According to GGA-PBEsol, a silver-on-manganese substitution (11-fold site) in hexagonal Mn2Ge in P63/mmc (with 4.17% silver) has a density of states within about 0.4 eV of the Fermi level of 0.909 states/eV per atom, a spin polarisation near the Fermi level of -11.84 %, a net spin moment of the cell of 46.51 μB and a largest spin moment on one atom of 2.229 μB. At the HSE level, a neutral rubidium vacancy (site 2 of 2) in monoclinic Rb2TlInO4 in P2/m (pure-element reservoirs, 32-atom supercell) (remark: doubtful: it includes the strain energy of another functional's geometry) shows a formation energy of 3.14 eV. At the GW (G₀W₀@r2SCAN) level, a nitrogen-on-oxygen substitution (site 3 of 3) in monoclinic NaPb2O6I in P21/c (1 of 24 replaced) shows a computed widest gap near the Fermi level of 2.236 eV and a computed gap between filled and empty levels of 2.236 eV. According to HSE, the (100) face of tetragonal BaSrW2O8 in I-4m2 (t_film = 7.8 Å) has a surface energy of 0.28 J/m². At the HSE level, a (001) film of molybdenum (approximately 8 Å thick, with Fe on the outermost Mo sites) (remark: doubtful) shows a work function of 4.51 eV. At the r²SCAN level, a neutral C interstitial in AlSnS2 in R-3m (28-atom cell) shows a density of states within about 0.4 eV of the Fermi level of 0.127 states/eV per atom. According to HISS, a gold-on-rhodium substitution in cubic RhCo3 in Pm-3m (1 of 8 replaced) (remark: doubtful) has a net spin moment of the cell of 53.76 μB. According to r²SCAN, a neutral hafnium-on-rhodium antisite in monoclinic Hf3Rh2CuGaAl2 in Cm (supercell size: 27 atoms) has a mean outward shift of the defect site's first shell of neighbours of 0.071 Å and a largest shift of a host atom of 0.157 Å. At the HSE level, δ-molybdenum mononitride in P63mc shows a density of states within about 0.4 eV of the Fermi level of 0.263 states/eV per atom. According to r²SCAN, a cobalt-on-cadmium substitution in tetragonal cadmium indate in I41/amd (1 of 4 replaced) has a net spin moment of the cell of 3.001 μB and a largest spin moment on one atom of 2.599 μB. According to GGA-PBEsol, Mo10B4AsP in I422 has a volume of 12.4 Å³ per atom. According to r²SCAN, a zinc-on-copper substitution in tetragonal Ag2CuTaTe4 in P-42m (1 of 4 replaced) has a net spin moment of the cell of 0.999 μB and a largest spin moment on one atom of 0.349 μB.